Task: estimate the HSE06 result for Y11Ir5O28 (space group P1, #1).
Answer: theoretical lowest direct bandgap 0.44 eV

Q: What does r2SCAN+rVV10 give for LiTlZrBr6 (space group P-31c, #163)?
A: The VB1–VB2 splitting is 0.50 eV.

Q: What does r2SCAN give for Sr2FeTaO6 (space group Fm-3m, #225)?
A: The average on-site plus induced spin moment μs per Fe is 4.95 μB.

Q: What does r2SCAN+U give for CoSnF4 (space group P-1, #2)?
A: The maximum spin moment within an atomic sphere is 2.64 μB.

Q: What does r2SCAN give for La2NiIr2 (space group Immm, #71)?
A: The formation energy is -0.6 eV/atom.

Task: estimate the r2SCAN result for Hf3CuZn12 (space group P4/mmm, #123).
Answer: Cu-site Vzz -0.90 ×10²¹ V/m², η of the EFG at Cu 0.00, magnitude of the Cu quadrupole coupling constant 4.80 MHz and position of the highest-frequency peak in the copper NQR spectrum 2.40 MHz

Task: estimate the r2SCAN result for RbAcPd2H6 (space group C2/c, #15).
Answer: Pd 4d electron count per atom (filled states) 9.3, occupied Pd 4d band centre relative to the VBM -2.91 eV, H 1s electron count per atom (filled states) 1.2 and occupied H 1s band centre relative to the VBM -4.18 eV

Q: What does r2SCAN give for YZrCo6B4 (space group Pmmm, #47)?
A: The density of electronic states at εF is 0.22 per eV per atom.

Task: estimate the r2SCAN result for PtRhSnO6 (space group P4_2nm, #102).
Answer: conduction-band effective mass parallel to the ab plane 6.6 m0

Task: estimate the r2SCAN result for Ti5ZnBi2 (space group I4/mcm, #140).
Answer: Ti 3d PDOS at EF (states/eV/Ti atom) 0.88, Zn 3d PDOS at EF (states/eV/Zn atom) 0.021, Bi 6s PDOS at EF (states/eV/Bi atom) 0.006 and Bi 6p PDOS at EF (states/eV/Bi atom) 0.053

Q: What does r2SCAN give for W6Mo (space group R-3, #148)?
A: The D(EF) with spin-orbit interaction is 0.38 per eV per atom.

Task: estimate the r2SCAN result for La2RhZn4Ga3 (space group P-4m2, #115).
Answer: absorption cross section per particle volume (C_abs/V) for a small sphere immersed in water, 400 to 700 nm 17 μm²/μm³ and absorption cross section per particle volume (C_abs/V) for a small sphere immersed in water, 700 to 1350 nm 4.6 μm²/μm³

Q: What does r2SCAN give for Ag4SiO4 (space group P4_2/n, #86)?
A: The average Bader charge of Ag is 0.58 e, the average Bader charge of Si is 3.30 e and the average Bader charge of O is -1.41 e.

Q: What does r2SCAN+rVV10 give for C16H14N2O3S (space group P-1, #2)?
A: The DOS effective mass md* of the conduction band is 4.8 m0, the 300 K effective density of conduction-band states NC is 2.6e+20 per cm³, the energy separation to the next conduction band is 0.08 eV, the effective hole mass is 12 m0, the hole DOS mass mdh is 11 m0 and the NV (300 K) is 9.6e+20 per cm³.

Task: estimate the r2SCAN result for Pt6GaSn (space group I-42m, #121).
Answer: 450 nm reflectance 62 %, 550 nm reflectance 64 %, 633 nm reflectance 63 % and 650 nm reflectance 62 %

Q: What does r2SCAN give for ScMg2Sn3 (space group Cmmm, #65)?
A: The D(EF) with spin-orbit interaction is 0.43 per eV per atom.